## CuGaSTe (R3m, no. 160), -2% [0001] uniaxial strain
GGA-PBEsol results
energy relative to the unstrained cell: 3.130 meV/atom
uniaxial stress, positive in tension: -2.218 GPa

## willemite-II trisilicon tetranitride, +2% [111] uniaxial strain, lateral dimensions fixed
LDA results
energy relative to the unstrained cell: 6.162 meV/atom
uniaxial stress, positive in tension: 10.67 GPa

## ZrNb7 (P2/m), -1.5% biaxial strain in the (100) plane
SevenNet-0 (machine-learned potential) results
energy relative to the unstrained cell: 4.210 meV/atom
mean in-plane stress, positive in tension: -2.625 GPa

## W$_{2}$S$_{3}$Se (P3m1, no. 156), (0001) biaxial strain, ε = -1%
GFN1-xTB (tight binding) results
energy relative to the unstrained cell: 2.548 meV/atom
mean in-plane stress, positive in tension: -2.386 GPa

## SiSn (C2/c, no. 15), (001) in-plane biaxial strain of +1%, no out-of-plane cell relaxation
GFN1-xTB (tight binding) results
energy relative to the unstrained cell: 2.635 meV/atom
mean in-plane stress, positive in tension: 1.544 GPa

## CoNi$_{2}$Si$_{6}$ (Immm, no. 71), +1% [100] uniaxial strain
GFN1-xTB (tight binding) results
energy relative to the unstrained cell: 0.354 meV/atom
uniaxial stress, positive in tension: 0.765 GPa

## WMoS3Se (P3m1), -3% biaxial strain in the (0001) plane
SevenNet-l3i5+D3(BJ) (machine-learned potential) results
energy relative to the unstrained cell: 26.96 meV/atom
mean in-plane stress, positive in tension: -8.439 GPa

## MgZnSe$_{2}$ (P6$_{3}$mc, no. 186), (0001) biaxial strain, ε = +3.6%
GGA-PBE results
energy relative to the unstrained cell: 17.46 meV/atom
mean in-plane stress, positive in tension: 2.996 GPa

## NbMoS$_{4}$ (P$\bar{3}$m1, no. 164), (0001) biaxial strain, ε = -0.8%
PBE+D3(BJ) results
energy relative to the unstrained cell: 2.103 meV/atom
mean in-plane stress, positive in tension: -2.135 GPa

## Ba2SnTiO6 (P4/mmm), +4.5% shear strain between [100] and [001]
rigid-ion Morse (force field) results
energy relative to the unstrained cell: 9.478 meV/atom
shear stress: 5.031 GPa

## HfTiSi$_{2}$O$_{8}$ (Pmmm, no. 47), (010) biaxial strain, ε = -4.5%
r²SCAN results
remark: doubtful
energy relative to the unstrained cell: 95.81 meV/atom

## Cs$_{2}$LiVO$_{4}$ (Cmc2$_{1}$, no. 36), (001) biaxial strain, ε = +2%
GGA-PBEsol results
energy relative to the unstrained cell: 2.597 meV/atom
mean in-plane stress, positive in tension: 1.276 GPa

## Si$_{3}$Ge$_{2}$Sn (P3m1, no. 156), +2.25% [1$\bar{1}$00] uniaxial strain, lateral dimensions fixed
GGA-PBE results
energy relative to the unstrained cell: 4.312 meV/atom
uniaxial stress, positive in tension: 2.667 GPa

## Pb$_{5}$SSe$_{4}$ (I4/mmm, no. 139), (110) biaxial strain, ε = -2.25%
GGA-PBE results
energy relative to the unstrained cell: 13.29 meV/atom
mean in-plane stress, positive in tension: -3.383 GPa

## wurtzite GaP (P63mc), +1.8% shear strain between [0001] and [11-20]
revPBE results
energy relative to the unstrained cell: 0.888 meV/atom
shear stress: 0.743 GPa

## InGaO$_{3}$ (R$\bar{3}$, no. 148), +1% [1$\bar{1}$00] uniaxial strain
GGA-PBEsol results
energy relative to the unstrained cell: 0.685 meV/atom
uniaxial stress, positive in tension: 2.095 GPa

## Hf$_{2}$SSe$_{3}$ (P3m1, no. 156), (0001) biaxial strain, ε = +2%
PBE+D3(BJ) results
energy relative to the unstrained cell: 8.184 meV/atom
mean in-plane stress, positive in tension: 2.753 GPa

## hexagonal gadolinium sesquioxide, (0001) biaxial strain, ε = +1%
HSE results
remark: doubtful: it includes the strain energy of another functional's geometry
energy relative to the unstrained cell: -0.422 meV/atom

## anatase-type zirconium(IV) oxide, +0.5% [001] uniaxial strain
rigid-ion Morse (force field) results
energy relative to the unstrained cell: 0.200 meV/atom
uniaxial stress, positive in tension: 0.902 GPa

## CaCdCo4O8 (F-43m), +2% biaxial strain in the (001) plane
GGA-PBE results
energy relative to the unstrained cell: 2.847 meV/atom
mean in-plane stress, positive in tension: 2.235 GPa

## TaW$_{2}$MoP$_{4}$ (Pmm2, no. 25), +1% [100] uniaxial strain
SevenNet-0 (machine-learned potential) results
energy relative to the unstrained cell: 0.558 meV/atom
uniaxial stress, positive in tension: 1.183 GPa

## PdSeS (Pca2$_{1}$, no. 29), +3% [010] uniaxial strain
rev-vdW-DF2 results
energy relative to the unstrained cell: 0.700 meV/atom
uniaxial stress, positive in tension: 0.350 GPa

## Hf$_{2}$NiCu (Amm2, no. 38), (010) biaxial strain, ε = -0.8%
PET-OMat-S (machine-learned potential) results
energy relative to the unstrained cell: 1.055 meV/atom
mean in-plane stress, positive in tension: -1.335 GPa

## Al$_{3}$NPAs (P3m1, no. 156), +1.2% [0001] uniaxial strain
GGA-PBEsol results
energy relative to the unstrained cell: 1.232 meV/atom
uniaxial stress, positive in tension: 1.655 GPa

## SnCd$_{2}$Se$_{3}$ (I4/mmm, no. 139), (100) in-plane biaxial strain of +2.4%, no out-of-plane cell relaxation
GGA-PBE results
remark: doubtful
energy relative to the unstrained cell: 9.933 meV/atom

## Hf$_{3}$ZrO$_{8}$ (Amm2, no. 38), +2% [001] uniaxial strain
GGA-PBEsol results
energy relative to the unstrained cell: 3.731 meV/atom
uniaxial stress, positive in tension: 5.677 GPa

## RbAuSe (Cmcm), +1.5% biaxial strain in the (001) plane
r²SCAN results
energy relative to the unstrained cell: 1.302 meV/atom
mean in-plane stress, positive in tension: 0.425 GPa

## CaHgOS (P6$_{3}$mc, no. 186), (0001) biaxial strain, ε = +1.6%
r²SCAN results
energy relative to the unstrained cell: 3.507 meV/atom
mean in-plane stress, positive in tension: 1.740 GPa

## CuPt-ordered InGaAs$_{2}$, (0001) in-plane biaxial strain of +2.4%, no out-of-plane cell relaxation
LDA results
energy relative to the unstrained cell: 13.14 meV/atom
mean in-plane stress, positive in tension: 3.319 GPa

## PbSiP2 (R3m), +0.8% biaxial strain in the (0001) plane
PBE+D3(BJ) results
energy relative to the unstrained cell: 1.262 meV/atom
mean in-plane stress, positive in tension: 0.980 GPa

## Ta$_{4}$Nb$_{2}$N$_{3}$ (Cm, no. 8), (001) biaxial strain, ε = +1%
PET-OMat-S (machine-learned potential) results
energy relative to the unstrained cell: 2.992 meV/atom
mean in-plane stress, positive in tension: 3.520 GPa

## GaAlO3 (Cm), +1.5% biaxial strain in the (001) plane
MACE-MPA-0 (machine-learned potential) results
energy relative to the unstrained cell: 5.073 meV/atom
mean in-plane stress, positive in tension: 5.202 GPa